Computed values

[r2SCAN shifted to the HSE06 gap] Fr2MgFe(CN)6 (space group Fm-3m): absorption threshold for vertical transitions at α = 10 μm⁻¹ = 6.17 eV, α_direct at λ = 589 nm = 0.00 per μm, ideal PCE at 0.5 μm absorber thickness (direct transitions only) = 0.0 %
[r2SCAN+U shifted to the HSE06 gap] V2Si2O7 (space group Fd-3m): absorption threshold for vertical transitions at α = 10 μm⁻¹ = 5.14 eV, α_direct at λ = 589 nm = 0.00 per μm, ideal PCE at 0.5 μm absorber thickness (direct transitions only) = 0.2 %
[r2SCAN shifted to the HSE06 gap] TlMg(SO4)2 (space group R-3): absorption threshold for vertical transitions at α = 10 μm⁻¹ = 1.00 eV, ideal PCE at 0.5 μm absorber thickness (direct transitions only) = 22.7 %
[r2SCAN+rVV10 shifted to the HSE06 gap] Cs6CdBr8 (space group Fm-3m): absorption threshold for vertical transitions at α = 10 μm⁻¹ = 5.24 eV, α_direct at λ = 589 nm = 0.00 per μm, ideal PCE at 0.5 μm absorber thickness (direct transitions only) = 0.0 %
[r2SCAN shifted to the HSE06 gap] ZnInF3 (space group Pm-3m): absorption threshold for vertical transitions at α = 10 μm⁻¹ = 4.01 eV, α_direct at λ = 589 nm = 0.00 per μm, ideal PCE at 0.5 μm absorber thickness (direct transitions only) = 0.0 %
[r2SCAN shifted to the HSE06 gap] Li6NBr3 (space group Fm-3m): absorption threshold for vertical transitions at α = 10 μm⁻¹ = 4.11 eV, α_direct at λ = 589 nm = 0.00 per μm, ideal PCE at 0.5 μm absorber thickness (direct transitions only) = 1.1 %
[r2SCAN+rVV10 shifted to the HSE06 gap] Cs3SbS3 (space group P2_13): absorption threshold for vertical transitions at α = 10 μm⁻¹ = 3.60 eV, α_direct at λ = 589 nm = 0.00 per μm, ideal PCE at 0.5 μm absorber thickness (direct transitions only) = 0.9 %
[r2SCAN shifted to the HSE06 gap] B1 LiCl: absorption threshold for vertical transitions at α = 10 μm⁻¹ = 8.30 eV, α_direct at λ = 589 nm = 0.00 per μm, ideal PCE at 0.5 μm absorber thickness (direct transitions only) = 0.0 %
[r2SCAN shifted to the HSE06 gap] SrV3O9 (space group C222_1): absorption threshold for vertical transitions at α = 10 μm⁻¹ = 1.65 eV, ideal PCE at 0.5 μm absorber thickness (direct transitions only) = 26.1 %
[r2SCAN+U+rVV10 shifted to the HSE06 gap] RbFe2PdCl8 (space group C2/m): absorption threshold for vertical transitions at α = 10 μm⁻¹ = 1.81 eV, ideal PCE at 0.5 μm absorber thickness (direct transitions only) = 30.3 %
[r2SCAN+rVV10 shifted to the HSE06 gap] Fr2KAmCl6 (space group Fm-3m): absorption threshold for vertical transitions at α = 10 μm⁻¹ = 6.47 eV, α_direct at λ = 589 nm = 0.00 per μm, ideal PCE at 0.5 μm absorber thickness (direct transitions only) = 0.7 %
[r2SCAN shifted to the HSE06 gap] NaBaYWO6 (space group F-43m): absorption threshold for vertical transitions at α = 10 μm⁻¹ = 4.62 eV, α_direct at λ = 589 nm = 0.00 per μm, ideal PCE at 0.5 μm absorber thickness (direct transitions only) = 0.0 %
[r2SCAN+rVV10 shifted to the HSE06 gap] Fr2YCuCl6 (space group Fm-3m): absorption threshold for vertical transitions at α = 10 μm⁻¹ = 5.13 eV, α_direct at λ = 589 nm = 0.00 per μm, ideal PCE at 0.5 μm absorber thickness (direct transitions only) = 0.0 %
[r2SCAN shifted to the HSE06 gap] Rb3Ag2CaF9 (space group P-3m1): absorption threshold for vertical transitions at α = 10 μm⁻¹ = 1.00 eV, ideal PCE at 0.5 μm absorber thickness (direct transitions only) = 23.6 %
[r2SCAN shifted to the HSE06 gap] Fr2NaScF6 (space group Fm-3m): absorption threshold for vertical transitions at α = 10 μm⁻¹ = 8.81 eV, α_direct at λ = 589 nm = 0.00 per μm, ideal PCE at 0.5 μm absorber thickness (direct transitions only) = 0.0 %
[r2SCAN shifted to the HSE06 gap + SOC] Fr2LiBiBr6 (space group Fm-3m): absorption threshold for vertical transitions at α = 10 μm⁻¹ = 3.25 eV, α_direct at λ = 589 nm = 0.00 per μm, ideal PCE at 0.5 μm absorber thickness (direct transitions only) = 3.2 %
[r2SCAN+U shifted to the HSE06 gap] Li4CrF7 (space group F-43m): absorption threshold for vertical transitions at α = 10 μm⁻¹ = 8.42 eV, α_direct at λ = 589 nm = 0.00 per μm, ideal PCE at 0.5 μm absorber thickness (direct transitions only) = 0.0 %
[r2SCAN+rVV10 shifted to the HSE06 gap] BaSb (space group P-6m2): absorption threshold for vertical transitions at α = 10 μm⁻¹ = 1.68 eV, ideal PCE at 0.5 μm absorber thickness (direct transitions only) = 8.7 %
[r2SCAN shifted to the HSE06 gap] NaBaIrH6 (space group F-43m): absorption threshold for vertical transitions at α = 10 μm⁻¹ = 5.40 eV, α_direct at λ = 589 nm = 0.00 per μm, ideal PCE at 0.5 μm absorber thickness (direct transitions only) = 0.0 %
[r2SCAN shifted to the HSE06 gap] Fr2AgGaF6 (space group Fm-3m): absorption threshold for vertical transitions at α = 10 μm⁻¹ = 7.71 eV, α_direct at λ = 589 nm = 0.00 per μm, ideal PCE at 0.5 μm absorber thickness (direct transitions only) = 0.0 %
[r2SCAN shifted to the HSE06 gap] Mg6SiO8 (space group Fm-3m): absorption threshold for vertical transitions at α = 10 μm⁻¹ = 7.32 eV, α_direct at λ = 589 nm = 0.00 per μm, ideal PCE at 0.5 μm absorber thickness (direct transitions only) = 0.0 %
[r2SCAN shifted to the HSE06 gap] La3Al5S12 (space group Ia-3d): absorption threshold for vertical transitions at α = 10 μm⁻¹ = 3.89 eV, α_direct at λ = 589 nm = 0.00 per μm, ideal PCE at 0.5 μm absorber thickness (direct transitions only) = 1.8 %
[r2SCAN+U shifted to the HSE06 gap] SrLaFeTiO6 (space group F-43m): absorption threshold for vertical transitions at α = 10 μm⁻¹ = 4.54 eV, α_direct at λ = 589 nm = 0.00 per μm, ideal PCE at 0.5 μm absorber thickness (direct transitions only) = 1.2 %
[r2SCAN shifted to the HSE06 gap] NaMgIrH6 (space group P-43m): absorption threshold for vertical transitions at α = 10 μm⁻¹ = 6.04 eV, α_direct at λ = 589 nm = 0.00 per μm, ideal PCE at 0.5 μm absorber thickness (direct transitions only) = 0.0 %